First-principles data

Within rev-vdW-DF2, the band of the rock of CH3 bonded to C (mixed with the twist of CH2 bonded to Al and C; the higher in wavenumber of 2 such; one mode per cell) at the reacting site after the step O-H* + AlEt3 → O-AlEt2* + C2H6 on hydroxylated monoclinic HfO2(-111), with 2.3 terminal OH and 2.3 bridging OH per nm² (1.3 nm² cell) (remark: such values missed their lab check in r2SCAN+rVV10; the product may have lower forms) is found to have a harmonic vibrational wavenumber ν̃ of 1166 cm^-1.
Si on Zr's site next to Sr on Zr's site in monoclinic ZrO2 (P21/c) (charge -1, spin 1/2, about C1 symmetry, nucleus: O with 1 O at 2.11 Å and 3 Zr at 2.17 to 2.27 Å, with the most spin) was studied in r²SCAN on HSE06 geometries (remark: this charge is never the stable one; in a test radical the isotropic part was over 25% off the all-electron value), where its a_iso(¹⁷O) equals -105 MHz and its anisotropic part b of the ¹⁷O hyperfine interaction (A∥ = a_iso + 2b) equals -101 MHz.